We ran r2SCAN+rVV10 on perovskite-phase SrTiO3 with Ba occupying 1 of the Sr sites and Zr occupying 1 of the Ti sites in 8 formula units (one quasi-random cell, stress-free, space group R3, pseudocubic axes a ≤ b ≤ c) (remark: this method missed its lab check; the cell is polar, so this may be a frozen ferroelectric's response; omits the quantum motion that keeps real SrTiO3 non-polar) and found that its soft-mode frequency along the a axis is 137 cm-1, its b-axis soft-mode frequency is 137 cm-1, its frequency of the c-polarised soft phonon is 137 cm-1, its Δε_soft/ε_ion along a is 0.26, its proportion of the ionic dielectric response along b arising from the soft phonon is 0.26 and its relative contribution of the soft mode to the lattice dielectric constant along c is 0.26.
We ran HSE06 ΔSCF on r2SCAN+rVV10 geometries on an O atom (bonded to C and Si, and to Hf of the surface) of intact adsorbed SiMe3(OMe) on fluorinated monoclinic HfO2(-111) surface (18.3 F/nm²) (0.76 nm⁻² coverage) (remark: not checked against measurements; the surface is metastable, as it has a lower form; a bond of the surface opens) and found that its core-level O 1s binding-energy shift (relative to O bonded to C and Si in gaseous SiMe3(OMe)) is 2.64 eV.
We ran r2SCAN meta-GGA on an O atom (bonded to 1 Ga and 3 Zn; 3.47 Å from the defect) at an O vacancy holding one H (charge +1; as H on metal; the missing O was bonded to 1 Ga and 3 Zn; nearest metals Zn at 2.0 Å, Zn at 2.0 Å, Ga at 2.1 Å, Zn at 2.1 Å and Ga at 3.2 Å) in a-GaZnO (Ga:Zn = 1:1) (remark: such values missed their lab check; a learned potential made the glass) and found that its ¹⁷O quadrupole coupling constant (C_Q) is -2.44 MHz and its EFG asymmetry parameter η is 0.37.
We ran HSE06 on r2SCAN+rVV10 geometries on polar o-ZrO2 co-doped with cation-site V (12.5%) and anion-site N (6.25%) (stress-free boundary conditions, one quasirandom Zr28V4O60N4 simulation cell, whole-cell polarization switching that swaps polar and spacer layers) (remark: the polar phase is strongly distorted; a more distorted form of the stress-free polar phase is lower) and found that its theoretical energy band gap (at the transition state) is 3.33 eV.
When the aqueous conversion of [Y(C2H6O7P2)(H2O)7]⁺ (capped square antiprismatic, singlet, ligand bound by 2 phosphoryl O, protonated at alcohol O and phosphoryl O ×2) to [Y(C2H6O7P2)(H2O)6]⁺ (square antiprismatic, singlet, ligand bound by 2 phosphoryl O, protonated at alcohol O and phosphoryl O ×2) (balanced by liquid water; ligand, in any protonation state: 1-hydroxyethane-1,1-diphosphonate) is calculated with r2SCAN-D4/SMD//B3LYP-D4 with no outer waters (remark: not checked against measurements), the ΔG°(25 °C) is -10.5 kJ mol⁻¹.
When a hydroxyl's O at interstitial H (charge +1) in amorphous In-Ga-Zn oxide (In:Ga:Zn = 1:3:2) is calculated with r2SCAN ΔSCF (remark: a learned potential made the glass; without the cell's charged background, about 0.2 eV higher per unit of positive charge; some sites include a lasting rearrangement of the glass), the O 1s ⟨ΔEb⟩ over 35 sites (zero at the mean O binding energy of the film without defects) is 1.43 eV, the lowest O 1s core-level shift among 35 sites, relative to the mean O 1s binding energy of the defect-free film is 0.58 eV, the O 1s chemical shift with respect to the average O 1s binding energy in the defect-free film, highest of 35 sites is 2.30 eV, the mean shift in O 1s core-electron binding energy (ΔCEBE) across the 3 sites whose first coordination shell is 2 Ga, measured from the O average in the defect-free film is 1.82 eV, the site-averaged oxygen 1s core-electron binding energy shift (ΔCEBE) for the 5 sites bonded to 1 gallium and 1 zinc atoms, relative to the oxygen mean in the defect-free film is 1.38 eV and the site-averaged oxygen 1s core-electron binding energy shift (ΔCEBE) for the 3 sites bonded to 1 gallium and 2 zinc atoms, relative to the oxygen mean in the defect-free film is 1.81 eV.
We ran RPBE//r2SCAN+rVV10 on the reaction NH2(g) + H* → NH3(g) (abstraction by a radical) at a surface C atom on (000-1) face of 4H-SiC terminated by hydrogen (calculated in a cell of 0.98 square nanometers) (remark: not checked against measurements) and found that its reactant Ead (negative for exothermic adsorption) is 0.03 eV, its E(separated products) − E(separated reactants) is -0.51 eV, its pre-desorption reaction energy E_rxn (vs. separated reactants) is -0.52 eV and its desorption energy of the gas-phase product is 0.01 eV.
We ran r2SCAN + harmonic transition-state theory on F hopping between interstitial positions in VN [P-6m2, no. 187] (F pushing N off its site, fastest, nearly isotropic direction, F2 pressure 1 bar, treated as dilute with compound formation neglected) (remark: not checked against measurements; a lower path may have been missed) and found that its base-10 logarithm of the permeability in atoms per meter per second at 100 °C is -63.0, its base-10 logarithm of the permeability in atoms per meter per second at 400 °C is -26.8 and its base-10 logarithm of the permeability in atoms per meter per second at 800 °C is -10.0.
We ran HSE06+rVV10 on r2SCAN+rVV10 geometries on single Sr atom on S-deficient freestanding monolayer 1T-HfS2, one S atom removed from the top surface (remark: not checked against measurements; the path didn't fully converge; assumes that the spin changes freely) and found that its activation energy for passing through the sheet from above, starting from the landing site is 3.63 eV and its penetration barrier from below, relative to the landing site is 2.98 eV.
We ran PBE0-D3(BJ)/SMD//B3LYP-D4 on the aqueous cleavage of the Y-O bond of YCl2(H2O)-OY(OH)2(H2O) (a cluster model of Y2O3) by HF with H3O⁺ (3 further explicit waters, etchant at 1 mol/L, its parts already together, a path on which the metal first binds the new group) (remark: this method missed its lab check; the metal has fewer neighbors than in many solids, so may react far more easily than its film; the metal may hold too few waters; ωB97M-V's barriers on metals are below measured ones; forms with a further bridge, which can be much lower, were left out) and found that its activation free energy at 25 °C (largest rise from the reactants or any earlier minimum) is 35.9 kJ mol⁻¹ and its log10 of the per-bond transition state theory rate in s⁻¹ at 25 °C with 1 M preformed etchant complex is 6.5.
When Ge incorporated on the Y sublattice paired with Al incorporated on the Y sublattice (Ge_Y–Al_Y) in C-type Y2O3 (charge +1, on the Y site with 6 O at 2.28 Å and the Y site with 6 O at 2.25 to 2.33 Å, atom: O with 1 Ge at 1.78 Å and 2 Y at 2.37 to 2.38 Å, 1.8 Å from the defect) is calculated with PBEsol ΔSCF on r2SCAN geometries (remark: such values missed their lab check), the change in oxygen 1s binding energy from its perfect-crystal value is 0.76 eV.
We ran transition-state theory with Eckart tunneling on ωB97M-V//ωB97X-D3(BJ) on the gas-phase reaction MoCp2 + C6H5OH → MoH(OC6H5)Cp2 (second reactant: a molecular model of a phenolic hydroxyl; surface modeled: an oxidised carbon mask, or a resist) (remark: not checked against measurements; needs a change of spin, so may be far slower; another path, which needs no crossing of spins, may set the rate) and found that its log10 of the fraction of collisions leading to reaction at 100 °C (singlet path, high-pressure limit) is -12.5, its log10 of the fraction of collisions leading to reaction at 200 °C (singlet path, high-pressure limit) is -11.4, its log10 of the fraction of collisions leading to reaction at 300 °C (singlet path, high-pressure limit) is -10.6 and its log10 of the fraction of collisions leading to reaction at 400 °C (singlet path, high-pressure limit) is -10.0.